Simulation summary

Task: estimate the HSE06 result for AgSeO3 (space group C2/m, No. 12).
Answer: calculated layer band gap 1.59 eV

Task: estimate the r²SCAN+rVV10 result for InTeBr (space group P21/c).
Answer: calculated layer band gap 2.56 eV and calculated layer band gap with spin-orbit coupling 2.39 eV

Task: estimate the HSE06 result for Cu3(TeO3)2F2 (space group C2/m, No. 12).
Answer: calculated layer band gap 3.45 eV

Task: estimate the HSE06 result for LiBiO2 (lithium bismuth oxide) (space group P4/nmm, No. 129).
Answer: calculated layer band gap 1.99 eV